Within DFT-LDA, an ordered Ga0.5Al0.5N(11-20) slab [No. 156] (7.9 Å film) is found to have a CBM depth below vacuum of 3.98 eV.